Calculated properties

K3AgAu2As2 (C2/m) / r2SCAN / bulk modulus K 26 GPa
tetragonal Pd9TaY2 (P4/mmm), neutral B in an interstitial position, simulation box of 24 atoms / r2SCAN / greatest distance moved by any host atom 0.083 Å
rhombohedral Ga2AuLa (R-3m), neutral Ga antisite on the Au site, 32-atom host supercell, chemical potentials taken from the elemental phases / HSE06 (remark: doubtful: it includes the strain energy of another functional's geometry) / ΔEf 0.39 eV
orthorhombic Al8Cu2Co3 (Cmmm) / PBEsol / cell volume per atom 14.0 Å³/atom
monoclinic Co2Mn5 (C2/c), (001) face, 12.4 Å thick film / MACE-MPA-0 (machine-learned potential) / specific surface energy 2.88 J/m²
hexagonal ZnAgHf (P-62m), (10-10) face, 13.4 Å thick film / HSE06 / DOS near EF (about ±0.2 eV) 0.624 states/eV per atom
hexagonal MnBa3N3 (P6_3/m), Ca on the Ba site, 1 of 12 replaced / PBEsol (remark: doubtful) / net spin magnetization integrated over the cell 3.732 μB
trigonal VTaN (P3m1) / vdW-DF-cx / DOS near EF (about ±0.4 eV) 0.531 states/eV per atom
tetragonal InY2La (I-4m2) / PBEsol / DOS near EF (about ±0.2 eV) 1.221 states/eV per atom / average vF 2.734 10⁵ m/s / VRH shear modulus G 27.20 GPa / Young's modulus (Voigt–Reuss–Hill average) 68.57 GPa / single-crystal elastic constant C11 71.83 GPa / single-crystal elastic constant C12 39.10 GPa
tetragonal PtB (I4/mmm), (100) face, 5.7 Å thick film / PBEsol / work function Φ 5.09 eV
monoclinic PtMnSeS3 (Pm) / r2SCAN (remark: not the ground state) / total magnetic moment per atom 0.50 μB per atom
rhombohedral CuPt2Co4 (R-3m) / EAM (force field) / VRH shear modulus G 54.59 GPa / Young's modulus (Voigt–Reuss–Hill average) 148.0 GPa / single-crystal elastic constant C11 267.9 GPa / single-crystal elastic constant C12 139.7 GPa / single-crystal elastic constant C13 113.5 GPa / single-crystal elastic constant C33 266.6 GPa